At the HSE level, a sheet of BiSbTe3 shows an ionization potential (IP) of 5.42 eV.